Simulation summary

| crystal | symmetry | case | theory | remark | electron effective mass [electron masses] |
|---|---|---|---|---|---|
| HfSnGe4Si2O16 | #8 | - | r2SCAN+rVV10 | - | 0.33 |
| In2SeS | P3m1 | - | PBE+D3(BJ) | - | 0.10 |
| Hf2MoWO10 (hafnium molybdenum tungsten oxide) | #6 | - | PBE+U | - | 2.25 |
| K3AuSi3Ge | #31 | - | optB88-vdW | - | 0.66 |
| Sn3GeSSe7 | Pm | sheet, 2 layers | PBE+D3(BJ) | doubtful | 0.32 |
| Sb8Te7S5 | - | sheet | PBE+D3 | - | 0.15 |
| cubic Sr2NiWO6 | Fm-3m | - | SCAN | - | 2.60 |
| Nb4Co4SnPb3 intermetallic | #215 | - | PBEsol | - | 1.33 |
| Sn2BiNbO6 (tin bismuth niobium oxide) | #146 | - | MS2 | - | 1.05 |
| ZrGeO4 | Cmmm | - | PBEsol | - | 0.37 |
| SnGeSeTe | P21/m | - | LDA | doubtful | 0.18 |
| BiSbSeS2 | #160 | - | PBE+D3(BJ) | - | 0.24 |
| Na9Sb2P | #71 | - | r2SCAN | - | 0.12 |
| Sn2Ge3SeTe4 | Cm | - | r2SCAN | doubtful: the gap is so narrow that the bands may be inverted | 0.10 |
| Zn3Cd2S4Se | Cm | - | PBEsol | - | 0.13 |
| Be3Zn3Se3Te2S | #157 | - | RPBE | - | 0.17 |
| CaMg3Te8 (calcium magnesium telluride) | #148 | - | PBEsol | doubtful | 0.56 |
| Bi2Sb2Se3Te3 | Cm | - | PBE+D3 | doubtful: the gap is so narrow that the bands may be inverted | 0.18 |
| WMoTe4 (tungsten molybdenum telluride) | #12 | - | PBE | doubtful | 0.42 |
| Cd2TiSnO6 | R3 | - | mBJ | doubtful | 1.32 |
| BiSbSeTe2 | #160 | - | r2SCAN+D3(BJ) | - | 0.17 |
| NaLiAg2Cl4 | Pmm2 | - | PBEsol | - | 0.36 |
| 2H-MoTe2 | P63/mmc | sheet, 2 layers | rev-vdW-DF2 | doubtful | 0.59 |
| ScInAl2N4 (scandium indium aluminum nitride) | #6 | - | LDA | - | 0.28 |
| MgCdCl4 (magnesium cadmium chloride) | #12 | - | optB86b-vdW | - | 0.44 |
| In2AlGa2As5 (indium aluminum gallium arsenide) | #1 | - | PBE+D3(BJ) | - | 0.03 |
| 3R-WS2 | #160 | two-dimensional crystal, number of layers: 2 | LDA | - | 0.62 |
| GaAsP2 | #8 | - | PBE+D3(BJ) | doubtful | 0.29 |
| InGaS2 (indium gallium sulfide) | #160 | two-dimensional crystal, 1-layer slab | vdW-DF | - | 0.23 |
| Cu3AgBr4 (copper silver bromide) | #215 | - | PBE | - | 0.13 |
| Mo4SSe7 | Cm | - | PBEsol | - | 0.62 |
| Ga2Al3P3As2 | #44 | - | LDA | doubtful | 0.39 |